{"compound": "trigonal Sr3Ti2AlO9", "space_group": "P-3m1", "system": "neutral oxygen-site vacancy (VO) (next to 1 Al and 1 Ti), 45-atom host supercell", "method": "BEEF-vdW", "D(E) averaged from about 0.4 eV below to about 0.4 eV above EF [states/eV per atom]": 0.275}
{"compound": "RuIrCuAl", "space_group": "P4mm", "system": "(110) surface, 6.1 Å film", "method": "HISS+SOC", "computed bandgap energy [eV]": 0.00}